crystal; symmetry; theory; result
Sc3SnS6; R-3; r2SCAN; "rms displacement of Sc along c at 298 K 0.087 Å; u_rms of Sc perpendicular to c at 298 K 0.093 Å; rms displacement of Sn along c at 298 K 0.100 Å; u_rms of Sn perpendicular to c at 298 K 0.093 Å; rms displacement of S along c at 298 K 0.093 Å; u_rms of S perpendicular to c at 298 K 0.097 Å"
Ba2CrN3; P-1; r2SCAN; "root-mean-square displacement of barium atoms along a at 298 K 0.103 Å; root-mean-square displacement of barium atoms along b at 298 K 0.091 Å; rms displacement of Ba along c at 298 K 0.092 Å; root-mean-square displacement of chromium atoms along a at 298 K 0.074 Å; root-mean-square displacement of chromium atoms along b at 298 K 0.074 Å; rms displacement of Cr along c at 298 K 0.070 Å"
MgFeV(P2O7)2; P1; r²SCAN+U; "root-mean-square displacement of magnesium atoms along a at 298 K 0.096 Å; root-mean-square displacement of magnesium atoms along b at 298 K 0.086 Å; rms displacement of Mg along c at 298 K 0.088 Å; root-mean-square displacement of iron atoms along a at 298 K 0.073 Å; root-mean-square displacement of iron atoms along b at 298 K 0.074 Å; rms displacement of Fe along c at 298 K 0.076 Å"
Sr2CaTe3; Immm; r²SCAN+rVV10; "root-mean-square displacement of strontium atoms along a at 298 K 0.107 Å; root-mean-square displacement of strontium atoms along b at 298 K 0.105 Å; rms displacement of Sr along c at 298 K 0.109 Å; root-mean-square displacement of calcium atoms along a at 298 K 0.111 Å; root-mean-square displacement of calcium atoms along b at 298 K 0.123 Å; rms displacement of Ca along c at 298 K 0.111 Å"
BaCuSb; P63/mmc; r²SCAN+rVV10; "rms displacement of Ba along c at 298 K 0.100 Å; u_rms of Ba perpendicular to c at 298 K 0.100 Å; rms displacement of Cu along c at 298 K 0.121 Å; u_rms of Cu perpendicular to c at 298 K 0.102 Å; rms displacement of Sb along c at 298 K 0.106 Å; u_rms of Sb perpendicular to c at 298 K 0.083 Å"
Ba7Nb(BO3)6; R-3; r2SCAN; "rms displacement of Ba along c at 298 K 0.098 Å; u_rms of Ba perpendicular to c at 298 K 0.102 Å; rms displacement of Nb along c at 298 K 0.068 Å; u_rms of Nb perpendicular to c at 298 K 0.076 Å; rms displacement of B along c at 298 K 0.085 Å; u_rms of B perpendicular to c at 298 K 0.092 Å"
BaAg2Se2; Pnma; r²SCAN+rVV10; "root-mean-square displacement of silver atoms along a at 298 K 0.147 Å; root-mean-square displacement of silver atoms along b at 298 K 0.155 Å; rms displacement of Ag along c at 298 K 0.158 Å; root-mean-square displacement of barium atoms along a at 298 K 0.134 Å; root-mean-square displacement of barium atoms along b at 298 K 0.119 Å; rms displacement of Ba along c at 298 K 0.108 Å"
Na3AgS2; Ibam; r2SCAN; "root-mean-square displacement of sulfur atoms along a at 298 K 0.115 Å; root-mean-square displacement of sulfur atoms along b at 298 K 0.118 Å; rms displacement of S along c at 298 K 0.131 Å"
Na4BiPu3S8; R-3m; r2SCAN; "rms displacement of Na along c at 298 K 0.129 Å; u_rms of Na perpendicular to c at 298 K 0.145 Å; rms displacement of Bi along c at 298 K 0.107 Å; u_rms of Bi perpendicular to c at 298 K 0.093 Å; rms displacement of Pu along c at 298 K 0.101 Å; u_rms of Pu perpendicular to c at 298 K 0.083 Å"
Sm4Si2O7S3; I41/amd; r2SCAN; "rms displacement of S along c at 298 K 0.096 Å; u_rms of S perpendicular to c at 298 K 0.106 Å"
Ag6CrF12; R-3; r2SCAN; "rms displacement of Ag along c at 298 K 0.128 Å; u_rms of Ag perpendicular to c at 298 K 0.140 Å; rms displacement of Cr along c at 298 K 0.111 Å; u_rms of Cr perpendicular to c at 298 K 0.111 Å; rms displacement of F along c at 298 K 0.173 Å; u_rms of F perpendicular to c at 298 K 0.171 Å"
Ba2TiSe4; P21/m; r²SCAN+rVV10; "root-mean-square displacement of selenium atoms along a at 298 K 0.130 Å; root-mean-square displacement of selenium atoms along b at 298 K 0.138 Å; rms displacement of Se along c at 298 K 0.120 Å"